Simulation summary

crystal  system  method  remark  electronic energy of the product complex relative to the separated reactants [kJ/mol]
the aqueous cleavage of the Si-Si bond of SiF3-Si(SiH3)(GeH3)2 (a cluster model of SiGe) by HF  3 further explicit waters, etchant at 1 mol/L, associative path  ωB97M-V/SMD//B3LYP-D4  this method missed its lab check  -147.4
SiON wet-etch step in which H3PO4 and H3O⁺ jointly cleave the Si-O bond of the model cluster Si(NH2)(OH)2-OSiH3 in water  3 further explicit waters, etchant at 1 mol/L, its parts already together, associative path  ωB97M-V/SMD//B3LYP-D4  this method missed its lab check  -74.6
wet-etch step in which HF in water breaks the Zr-O bond of the ZrO2 cluster model Zr(OH)3-OZr(OH)3  no further explicit waters, etchant at 1 mol/L, a path on which the metal first binds the new group  ωB97M-V/SMD//B3LYP-D4  this method missed its lab check; includes the metal's uptake of water; the metal may hold too few waters; forms with a further bridge, which can be much lower, were left out  -68.8
the aqueous cleavage of the Si-O bond of SiF3-OSi(OH)3 (a cluster model of SiO2) by water  no further explicit waters, etchant at 1 mol/L, associative path  ωB97M-V/SMD//B3LYP-D4  this method missed its lab check  -10.5
Si–N bond cleavage in Si(CH2SiH3)(OH)2-NHSiH3 (SiCN cluster model) by HO2⁻ in aqueous solution with the anion's O–O bond left intact  3 further explicit waters, etchant at 1 mol/L, associative path  ωB97M-V/SMD//B3LYP-D4  this method missed its lab check  -81.6
the aqueous cleavage of the Ga-O bond of GaF2(H2O)-OGa(OH)2(H2O) (a cluster model of Ga2O3) by water  3 further explicit waters, in pure water, hydrolysis  ωB97M-V/SMD//B3LYP-D4  this method missed its lab check; includes the metal's uptake of water; the metal may hold too few waters; forms with a further bridge, which can be much lower, were left out  -83.5